Simulation summary

formula, space group, system, theory, remark, result
the reaction Ta(NH3)Br4* → Ta(NH3)Br3* + Br* on N-terminated ε-TaN(10-11), -, -, harmonic transition-state theory on RPBE//rev-vdW-DF2, -, "base-10 logarithm of the forward reaction rate constant in s⁻¹ at 200 °C 12.3; base-10 logarithm of the forward reaction rate constant in s⁻¹ at 300 °C 12.3; base-10 logarithm of the forward reaction rate constant in s⁻¹ at 400 °C 12.3; common logarithm of the rate constant of the back reaction in s⁻¹ per site, at 300 °C and unit coverages 1.7"
amorphous In-Ga-Zn oxide (In:Ga:Zn = 10:1:1), -, "O atom (bonded to 3 In and 1 Zn; 3.07 Å from the defect) at an O vacancy holding one H (charge +1; as H on metal; the missing O was bonded to 4 In; nearest metals In at 2.0 Å, In at 2.3 Å, In at 2.6 Å, In at 2.7 Å and Ga at 3.4 Å)", DFT-r2SCAN, "not checked against measurements; a learned potential made the glass; without the cell's charged background, about 0.2 eV higher per unit of positive charge; with the core hole its sign may differ", "initial-state ΔBE(O 1s) vs. the O mean in the defect-free film -0.17 eV; ΔE_B(O 1s, initial state) with respect to the same site in the defect-free cell 0.06 eV"
SiBrI* → SiBr* + I* on the Si-terminated tetragonal WSi2(112) surface, -, -, rev-vdW-DF2, the saddle is mainly another motion than the bond's breaking, "d_TS(Si-I), breaking bond 2.62 Å; ν‡ (magnitude of the imaginary frequency, fixed slab) 18 cm-1; q_Bader(ads) at the TS -0.26 e; ZPVE correction to the forward barrier height -0.01 eV"
Mo (molybdenum), "Im-3m, #229", "nitrogen interstitial at an edge dislocation with Burgers vector b = 1/2⟨111⟩, b = 1/2⟨111⟩, ξ ∥ ⟨112⟩, (110) glide plane, defect repeated periodically every 7.7 Å along the line", RPBE on PBEsol geometries, the same calculation in r2SCAN missed its lab check in other metals, binding energy to the dislocation (positive = attractive) 1.51 eV
amorphous Al2O3 on amorphous In3GaZn2O8, -, "O vacancy with added 2 H (charge +4; 5.7 Å into the amorphous In3GaZn2O8 from the interface; nearest its centre are O at 1.4 Å, In at 1.8 Å and In at 2.1 Å) in a stack", PBEsol on HSE06 geometries, atoms' shifts narrowly missed their lab check; one small model of the interface; includes a wider rearrangement of the stack; the passivant doesn't stay bonded at the defect; the defect has rebonded away from its first site, defect-induced initial-state Zn 2p core-level shift for one atom 5.5 Å from the defect center 1.13 eV; defect-induced initial-state Ga 2p core-level shift for one atom 5.5 Å from the defect center 0.55 eV
single gas-phase pair of neutral H and Re atoms, -, "lowest-lying state found, measured from the free-atom dissociation limit", scalar-relativistic ωB97M-V, not checked against measurements, potential energy of interaction with the atoms 0.07 Å apart 8175.3 eV; potential energy of interaction with the atoms 0.1 Å apart 4657.4 eV; potential energy of interaction with the atoms 0.125 Å apart 3190.4 eV; potential energy of interaction with the atoms 0.15 Å apart 2286.3 eV; potential energy of interaction with the atoms 0.2 Å apart 1272.0 eV; potential energy of interaction with the atoms 0.25 Å apart 771.9 eV
antiparallel bilayer of SnS2 on H-MoTe2 sliding from AbA BaC to AbA CbA stacking, -, "site order bottom to top, uppercase = anion, coherently strained layers", DFT (LDA), not checked against measurements, "lattice constant a 3.534 Å; shift in the vacuum electrostatic potential step, Δ(V_above − V_below) -7.5 mV; magnitude of ΔP_2D/2 on switching (out-of-plane dipole per unit area) 0.033 pC/m; energy barrier along the sliding pathway from the AbA BaC-stacked structure 33.80 meV per unit cell; sliding energy barrier per unit area from AbA BaC stacking 3.124 meV Å⁻²; sliding barrier (out of AbA CbA stacking) 20.50 meV per unit cell"
gas-phase dissociative electron attachment e⁻ + nPrNH2 → CH3CH2CH2NH + H⁻, -, parent molecule: propylamine, ωB97M-V//ωB97X-D3(BJ), not checked against measurements, thermodynamic energy threshold E_thr at 0 K 3.41 eV
clean Cu(100), -, "ordered monolayer of the carboxylic acid C5H10O2 (R-COOH → RCOO* + ½ H2, R = butyl), packing density 5.26 molecules/nm², 2 per supercell", rev-vdW-DF2, this kind of calculation missed its lab check, "z_max(molecules) − z_max(uncoated surface), excluding H atoms 6.7 Å"
gaseous InBr3, -, name: indium tribromide, ωB97M-V//ωB97X-D3(BJ), -, "Br 4p AO contribution to the ionized MO (vertical ionization) 99 %; r_rms (ionized orbital, vertical ionization) 1.8 Å"
beta-Ga2O3, C2/m, "interstitial Fe, charge +1, 3 unpaired electrons, no free-carrier scattering, averaged over directions", HSE06 (partly with r2SCAN force constants) + T-matrix and Boltzmann transport, "the same calculation in r2SCAN missed its lab check on dopants that give free carriers; the defect's scattering is probably a little low; leaves out scattering by the defect's spin or reorientation; rough, as an atom is too loosely held to be harmonic", "threshold defect concentration (10% decrease in lattice thermal conductivity κ_lat, 300 K) 2.7e+19 per cm³; threshold defect concentration (50% decrease in lattice thermal conductivity κ_lat, 300 K) 5.2e+20 per cm³"
aqueous [Ni(C6H8N3O2)(H2O)3]⁺, -, "octahedral, triplet, ligand bound by 1 amine N, 1 carboxyl O and 1 ring N, protonated at ring N; ligand, in any protonation state: L-histidinate", B3LYP-D4/C-PCM with no outer waters, -, Ni–N_ring bond distance 2.053 Å; nickel–carboxyl oxygen bond length 2.069 Å; r(Ni–N_amine) 2.072 Å; min. Ni–water bond length 2.130 Å; largest Ni–O_w bond distance 2.145 Å
clean W(110), -, "reaction HfCl4 → HfCl3* + Cl* at a full inhibitor layer of 1,2,4-triazole (bound by triazole → C2H3N3*; 2.7 per nm²), 1.48 nm² supercell, gas pressure 10 Pa", transition-state theory on r2SCAN+rVV10, "not checked against measurements; the product can fall back, so it assumes a further step that takes 1 s; with estimated vibrations", "base-10 logarithm of the per-site net rate in s⁻¹ at 150 °C, assuming no competing reactions 4.1; base-10 logarithm of the per-site net rate in s⁻¹ at 250 °C, assuming no competing reactions 3.9; base-10 logarithm of the per-site net rate in s⁻¹ at 350 °C, assuming no competing reactions 2.3"
TiN(100) (clean surface), -, "reaction [C2H3O2]* + Ru(C6H6)(chd) → [C2H3O2]Ru(C6H6)* + chd (Ru(C6H6)(chd) = (benzene)(1,3-cyclohexadiene)ruthenium) at a full inhibitor layer of acetic acid (bound by AcOH → C2H3O2* + ½ H2; 5.6 per nm²), 1.78 nm² supercell, gas pressure 10 Pa", transition-state theory on optB88-vdW//r2SCAN+rVV10, "not checked against measurements; a higher saddle may lie on the way; a spectator ligand has slipped on or left its metal; from a constrained structure, not a true saddle; the constraint may raise the top; with estimated vibrations", "base-10 logarithm of the per-site net rate in s⁻¹ at 150 °C, assuming no competing reactions -45.3; base-10 logarithm of the per-site net rate in s⁻¹ at 250 °C, assuming no competing reactions -36.9; base-10 logarithm of the per-site net rate in s⁻¹ at 350 °C, assuming no competing reactions -31.1"
reaction Mo(HN(CH3)2)N* → MoN* + HN(CH3)2* on Mo/N-terminated β-Mo2N(001), -, -, rev-vdW-DF2, -, "d_TS(Mo-N), breaking bond 3.07 Å; ν‡ (magnitude of the imaginary frequency, fixed slab) 118 cm-1; q_Bader(ads) at the TS -0.48 e; ZPVE correction to the forward barrier height -0.09 eV"
gas-phase reaction Ga(iPr)3 + NH3 → Ga(iPr)2(NH2) + C3H8, -, -, transition-state theory on r2SCAN-D4//PBE0-D3(BJ), not checked against measurements; the barrier from the reactants' complex may be much higher, "log10(k_obs/s⁻¹) under pseudo-first-order conditions, 100 Pa co-reactant, 200 °C -2.6; log10(k_obs/s⁻¹) under pseudo-first-order conditions, 100 Pa co-reactant, 300 °C -1.7; log10(k_obs/s⁻¹) under pseudo-first-order conditions, 100 Pa co-reactant, 400 °C -1.1"
gaseous bis(1-dimethylamino-2-methyl-2-propoxo)tin (Sn(dmamp)2), -, "Sn atom (bonded to 2 O and 2 N), isolated molecular species", PBEsol ΔSCF on r2SCAN+rVV10 geometries, "its calibration, in a metal, may not carry over", binding energy E_b of the tin 3d5/2 level with respect to the vacuum level on a scale anchored to one measured peak 490.55 eV
"Si(111), with one H on each top Si atom", -, "etch step (*Si)GeHF2 + H2O(g) → *SiH + GeHF2(OH)(g) (H2O breaking the last Ge-Si back bond), 1.15 nm² cell", r2SCAN+rVV10, -, ΔE_ZPE for the barrier measured from the adsorbed state -0.15 eV; ΔZPE‡ (separated reactants → TS) -0.06 eV; ZPVE correction to the adsorption energy before reaction 0.08 eV; zero-point contribution to the reaction energy with reactants and products both at infinite separation -0.01 eV
a 5-atom Ta cluster on monolayer WS2, -, lowest flat-lying form, r2SCAN+rVV10, the flat form isn't level, "shortest Ta-Ta internuclear distance in the cluster 2.47 Å; shortest distance to a surface S atom 2.38 Å; Bader charge transfer from the cluster to the support (positive when the cluster loses electrons) 2.49 e; net Hirshfeld spin moment of the cluster 0.9 μ_B; cluster–support adhesion energy, E_adh (gas-phase cluster fixed in the adsorbed geometry as reference, positive for binding) 6.09 eV"
SiC (carborundum), "P6_3mc, #186", "Ga substituting for Si at the (0001) single Shockley-type stacking fault, (4,2) in Zhdanov notation,, 6H polytype, Zhdanov notation read towards the Si face, charge state -1", DFT-r2SCAN, -, "gallium Bader net charge at the nearest site to the fault plane 1.32 e; distance between gallium and its closest atom, for Ga on the site nearest the fault plane 1.993 Å; QTAIM charge of Ga at a site remote from the fault 1.31 e; distance between Ga and its closest neighboring atom, far from the fault 1.996 Å"
"indium gallium oxide (amorphous, 3 In per 1 Ga)", -, "O atom (bonded to 3 In; 3.17 Å from the defect) at an O vacancy (charge 0; the missing O was bonded to 3 In and 1 Ga; nearest metals Ga at 1.5 Å, In at 1.8 Å, In at 2.4 Å, In at 3.3 Å and Ga at 3.3 Å)", LAK on r2SCAN geometries, such values missed their lab check; a learned potential made the glass, C_Q (e²qQ/h) of ¹⁷O 5.03 MHz
"Ru(0001), with a quarter layer of O in hcp hollows (2×2)", -, "C atom (in C5CrO5; bonded to O and Cr, and to 3 Ru of the surface; one of 2 alike) of reacted Cr(CO)6 (split into C5CrO5 (on Ru) and CO (on Ru)), coverage 0.99 per nm²", PBEsol ΔSCF on r2SCAN+rVV10 geometries, not checked against measurements; other products may be lower, "ΔBE(C 1s) vs. C bonded to O and Cr in Cr(CO)6(g), bare-surface work function added -2.75 eV"
Σ89 (850)[001] symmetric tilt grain boundary in fcc Al, -, -, RPBE, not checked against measurements, work of separation 1.41 J/m2
reaction AlH3(N(CH3)3)* → AlH2(N(CH3)3)* + H* on Al-terminated θ-CuAl2(001) precovered with 15.7 Al per nm², -, lateral cell area: 1.46 nm², RPBE//rev-vdW-DF2, -, "activation energy from the adsorbed reactant 0.27 eV; transition-state energy relative to the gas-phase reactant -0.13 eV; TS energy shift, covered minus clean surface, gas-referenced 0.26 eV"